At the r²SCAN+rVV10 level, the reaction SiCl4(g) → SiCl3* + Cl* (dissociative adsorption) at two top atoms that surface each other across a trough (bare Si and bare Si) on otherwise H-terminated Si(110) (slab model with a 1.25 nm² lateral cell) shows a transition-state interatomic distance of the Si–Si bond made in the reaction of 3.36 Å, a transition-state interatomic distance of the Cl–Si bond made in the reaction of 2.66 Å, a TS bond length of the Si–Cl bond that is cleaved of 2.13 Å and a lower bound on the imaginary mode frequency at the first-order saddle point of 123 cm^-1.